DFT results

unsupported (110) slab of rutile TiO₂ (space group P42/mnm) containing 6 cation layers, 2×1 cell, bare, Ta–N codoped (1 Ta for Ti, 1 N for O) per 38 Å² cell, dopants in the second cation layer
functional: PBEsol on r²SCAN+rVV10 geometries
remark: not checked against measurements
solution energy (taking up monoclinic TaON and giving off rutile TiO2): 0.566 eV per Ta
change in E_vac(dopant side) − E_vac(far side) due to doping: 0.11 eV